First-principles data

formula	symmetry	system	theory	result
tetragonal ordered AlAs0.8Sb0.2	I-4m2	-1% [001] uniaxial strain	PET-OMat-S+D3(BJ) (machine-learned potential)	strain energy per atom 0.490 meV per atom; axial stress under uniaxial loading (tensile positive) -0.640 GPa
KTaAs2	I-42d	+0.8% biaxial strain in the (001) plane	PET-OMat-S (machine-learned potential)	strain energy per atom 0.360 meV per atom; mean biaxial stress (tension positive) 0.213 GPa